Computed values

the aqueous cleavage of the Si-O bond of Si(OH)3-OSiH3 (a cluster model of SiO2) by H3PO4, 2 further explicit waters, etchant at 1 mol/L, associative path by r²SCAN-D4/SMD//B3LYP-D4 (remark: this method missed its lab check; a structure keeps a stray imaginary mode) => relative Gibbs energy of TS1 (Si-O formation, 25 °C, separated reactants taken as zero) 38.9 kJ/mol, ΔG(IM2) relative to isolated reactants (adduct, T = 25 °C) 55.8 kJ/mol
Ga-Zn-O in the amorphous phase (Ga:Zn at. ratio 1:1), O atom (bonded to 1 Ga and 2 Zn; 3.23 Å from the defect) at interstitial H (charge -1; as H on metal; nearest metals Zn at 1.7 Å, Ga at 1.8 Å, Zn at 3.1 Å, Zn at 3.2 Å and Ga at 3.2 Å) by r2SCAN (remark: such values missed their lab check; a learned potential made the glass; usually not the lowest form at this charge) => nuclear quadrupole coupling constant C_Q of ¹⁷O 5.36 MHz, EFG asymmetry parameter η 0.41
TaN (P-62m), vacancy-mediated Al diffusion, on Ta's site, paired with a vacancy of Ta, rich limits set by the pure elements or spontaneous vacancies, ignoring other compounds by RPBE on r²SCAN geometries (remark: the same calculation in r2SCAN missed its lab check; may not be converged with the cell's size; diffusion in real samples may be far faster) => Q with thermal equilibrium vacancies (Ta-rich limit) 5.94 eV, Q with thermal equilibrium vacancies (N-rich limit) 3.97 eV
In-Zn-O in the amorphous phase (In:Zn at. ratio 1:3), O atom (bonded to 1 In and 3 Zn; 2.59 Å from the defect) at two interstitial H from a split H2 (charge 0; as one H on metal and a hydroxyl; the metals nearest to either H are Zn at 1.6 Å, Zn at 1.7 Å, Zn at 2.5 Å, Zn at 2.5 Å and In at 2.7 Å) by HSE06 on r²SCAN geometries (remark: such values missed their lab check; a learned potential made the glass; includes a lasting rearrangement of the glass) => nuclear quadrupole coupling constant C_Q of ¹⁷O 2.47 MHz
Ge(100)-(2×1):Cl (one Cl on each dimer atom) with 0.8 Cl per nm² replaced by F, reaction Cl(surface) + HF(g) → F(surface) + HCl(g), 1.28 nm² cell by r²SCAN+rVV10 (remark: this method missed its lab check on metals) => mean energy change of the reaction on going from zero to this coverage 0.34 eV
a-In–Ga–Zn–O with cation ratio In:Ga:Zn = 2:2:1, O atom (neighbours Zn at 1.89 Å (which has 4 O), In at 2.03 Å (5 O), In at 2.17 Å (6 O)), defect-free, quenched sample 6, 1 eV broadening, energy scale calibrated to ZnO's measured peak by r²SCAN with a full core hole (remark: such values missed their lab check; a learned potential made the glass) => photon energy at which the O K-edge absorption cross section first reaches 0.25 Mb 531.10 eV, O K-edge XAS centroid (528–548 eV) 538.34 eV, X-ray absorption peak energy E_p (O K edge, 1st of 3 peaks) 533.2 eV, absorption peak position E_peak at the O K edge (peak 2 of 3) 536.5 eV, O K-edge absorption peak energy (3rd of 3 peaks) 542.7 eV
cubic ZnSe, In_{Zn}, charge +1 by PBEsol => isotropic on-site force constant of In 9.0 eV/Å²
SiO2 on (1-100) GaN, Ga atom (bonded to 3 N at 1.85 to 1.88 Å; 2.3 Å from the defect's centre; 1.0 Å into the GaN from the interface) at a Ga dangling bond (backed by three N) with added H (charge +2; 0.3 Å into the amorphous SiO2 from the interface) in a stack by PBEsol ΔSCF on HSE06 geometries (remark: atoms' shifts narrowly missed their lab check; one small model of the interface; the passivant doesn't stay bonded at the defect; a bond of the stack has broken; the defect has rebonded away from its first site; a final state kept from drawing electrons into an empty level) => E_B(Ga 2p) − ⟨E_B⟩(Ga 2p inside defect-free GaN) 1.97 eV, initial-state term of the Ga 2p XPS chemical shift, measured from the mean peak position within the GaN layer of the defect-free model 1.99 eV, screening part of ΔBE(Ga 2p) vs. avg. BE inside defect-free GaN -0.02 eV
unmodified nickel (111), ordered monolayer of the phosphonic acid C12H24F3O3P (R-PO(OH)2 → RPO3H* + ½ H2, R = 12,12,12-trifluorododecyl), 3.21 molecules per nm², 1 per cell by rev-vdW-DF2 (remark: this kind of calculation missed its lab check; such tilts were far too large) => angle between the chain axis and the surface normal 54 deg
a-In–Ga–Zn–O with cation ratio In:Ga:Zn = 2:3:1, O atom (neighbours Ga at 1.83 Å (which has 4 O), Zn at 1.89 Å (5 O), In at 2.16 Å (5 O); 2.97 Å from the defect) at an O vacancy (charge 0; the missing O was bonded to 2 In and 1 Ga; nearest metals Ga at 1.5 Å, In at 2.4 Å, In at 2.5 Å, Zn at 2.9 Å and Ga at 2.9 Å) by r²SCAN with half a core hole (remark: such values missed their lab check; a learned potential made the glass) => defect-induced shift of the same atom's O K-edge onset -0.28 eV, change in oxygen K-edge X-ray absorption centroid energy from that of the same atom without the defect -0.04 eV
(101) face of alpha-cristobalite SiO2 carrying 4.9 hydroxyls per square nanometre as single silanols, Hf atom (in a molecule with no bond to the surface; bonded to 2 Cl and 10 C) of intact adsorbed HfCp2Cl2, coverage 0.61 per nm² by PBEsol ΔSCF on r²SCAN+rVV10 geometries (remark: its lab check passed, but had no case like this; its calibration, in a metal, may not carry over; less sure for a transition metal in a compound) => Hf 4f7/2 core-level binding energy (CLBE, from the surface's pre-adsorption vacuum level, aligned to one measured peak) 22.00 eV
isolated slab of 6 cation layers cleaved from bulk rutile TiO2 (P42/mnm) along the (110) plane, 2×1 cell, bare, doped with 1 Y for Ti and 1 interstitial H per 38 Å² cell, dopants in the middle layers by r²SCAN on r²SCAN+rVV10 geometries (remark: not checked against measurements) => solution energy (taking up bixbyite Y2O3 and H2O and giving off rutile TiO2) 0.824 eV per Y, absolute difference in vacuum-level step between the doped and undoped films 0.45 eV
the reaction IrCl3* → IrCl2* + Cl* on Si-terminated IrSi(011) (axes b < a < c) precovered with 3.8 N(CH3)2 per nm², 1.57 nm² cell by optB88-vdW//rev-vdW-DF2 (remark: the same calculation in rev-vdW-DF2 missed its lab check on clean surfaces' barriers; the saddle has no imaginary mode on a rigid slab; the layer rearranges into a higher form than its reference, and a lower one may exist; an earlier saddle may be higher) => apparent activation energy relative to the gas-phase reactant -4.09 eV
intermediate minimum on the potential energy surface for the gas-phase ligand exchange Ir(CH3)F5 + Al(CH3)3 → Ir(CH3)2F4 + Al(CH3)2F, quartet, whose only reacting bonds are the old Ir-F and the new Al-F by ωB97X-D3(BJ) => d(Ir–F) for the bond broken by the reaction 2.23 Å, MBO(Ir–F) for the bond broken during the reaction 0.19, d(Al–C) for the bond broken by the reaction 4.58 Å, MBO(Al–C) for the bond broken during the reaction 0.00, d(Ir–C) for the bond formed by the reaction 4.17 Å, Mayer bond order for the iridium–carbon bond established in the course of the reaction 0.02
bare, unpassivated (110) In0.5Ga0.5As, surface Ga atom (bonded to 3 As, and to O of the adsorbate; 0.5 Å below the adsorbate-free surface's top heavy atom) beside intact adsorbed O3, coverage 0.69 per nm² by HSE06 ΔSCF on r²SCAN+rVV10 geometries (remark: its lab check passed, but had no case like this; the alloy is an ordered stand-in; its calibration, in a metal, may not carry over; at best metastable, as a reacted form is lower) => Ga 2p3/2 core-level binding energy (CLBE, from the surface's pre-adsorption vacuum level, aligned to one measured peak) 1121.30 eV
Zn interstitial in a-Na2Si2O5, Fermi level at mid-gap by r²SCAN+rVV10 on r²SCAN geometries (remark: not checked against measurements; a learned potential made the glass) => charge state with the lowest formation energy 2 e
bare NiSi (010) substrate (Pnma axes, b < a, c), O atom (bonded to C and Si; one of 2 alike) of intact adsorbed Si(OEt)4, coverage 0.44 per nm² by PBEsol ΔSCF on r²SCAN+rVV10 geometries (remark: its lab check passed, but had no case like this; the thin slab distorts; the surface is metastable, as it has a lower form) => BE(O 1s) relative to the Fermi edge with single-line experimental calibration 533.80 eV
CoSi (P213), interstitial Br, under 1 bar each of HBr and H2, if no compound forms by r2SCAN (remark: not checked against measurements; the small cell strains the interstitial, raising its energy) => log₁₀ solubility of Br (Br/host atomic ratio) at 100 °C -163.2, log₁₀ solubility of Br (Br/host atomic ratio) at 400 °C -92.8, log₁₀ solubility of Br (Br/host atomic ratio) at 800 °C -60.1
CH2C(CH2)NH2 on Al-terminated NiAl(100) by RPBE//rev-vdW-DF2 (remark: the same calculation in rev-vdW-DF2 missed its lab check) => formation energy relative to CH4(g), NH3(g) and H2(g) 2.59 eV
amorphous In-Ga-Zn oxide (In:Ga:Zn = 3:1:1), O atom (neighbours Ga at 1.88 Å (which has 3 O), In at 2.07 Å (5 O), In at 2.10 Å (6 O); 2.94 Å from the defect) at an O vacancy (charge 0; the missing O was bonded to 2 In, 1 Ga and 1 Zn; nearest metals Ga at 1.4 Å, In at 2.0 Å, In at 2.2 Å, Zn at 2.6 Å and Ga at 3.2 Å) by LAK on r²SCAN geometries (remark: such values missed their lab check; a learned potential made the glass; it may ionize in a larger cell) => nuclear quadrupole coupling constant C_Q of ¹⁷O 4.52 MHz, EFG asymmetry parameter η 0.18
post-reaction complex of the gas-phase protolysis PtF6 + HBr → PtBrF5 + HF, triplet by ωB97X-D3(BJ) => d(Pt–F) for the bond broken by the reaction 3.40 Å, MBO(Pt–F) for the bond broken during the reaction 0.03, d(H–Br) for the bond broken by the reaction 2.71 Å, MBO(H–Br) for the bond broken during the reaction 0.00, d(Pt–Br) for the bond formed by the reaction 2.46 Å, Mayer bond order for the platinum–bromine bond established in the course of the reaction 0.61
bare Ru(0001), band of the symmetric Ru-Mo stretch of Mo bonded to two Cl and four Ru (mixed with the symmetric Mo-Cl stretch of Cl bonded to Mo and Ru; one mode per cell) at the reacting site after the step MoCl3* → MoCl2* + Cl* (earlier: MoCl5 dissociates at its bond to Cl, then the fragment gives Cl to the face), 1.0 nm² cell by r²SCAN+rVV10 (remark: other bonds also changed, which the equation doesn't show; the product may have lower forms) => average bond length for the stretching mode 2.321 Å, bond-parallel Cartesian force constant k_∥ between the two bonded atoms 9.5 eV/Å², proportion of the band due to the named motion 45 %
Mo2C (Pbcn), Ga on Mo's site by r2SCAN => partial charge on gallium from Bader analysis 0.71 e, magnetic moment on the Ga atom 0 Bohr magnetons, trace of the relaxation volume tensor -0.3 Å3, shortest Ga-C interatomic distance 2.16 Å, shortest Ga-Mo interatomic distance 2.69 Å
reaction Rh(acac)(cod)* → Rh(cyclo[CH2CH2CHCHCH2CHCHCH])(acac)* + H* on Rh(211) precovered with 7.9 O per nm², 1.78 nm² cell, acac: acetylacetonate, cod: 1,5-cyclooctadiene by optB88-vdW//rev-vdW-DF2 (remark: the same calculation in rev-vdW-DF2 missed its lab check on clean surfaces' barriers; the barrier may be too high, as the path starts above the reactants' lowest state; the surface itself rearranges; any barrier to entering the layer is left out) => apparent activation energy relative to the gas-phase reactant -0.83 eV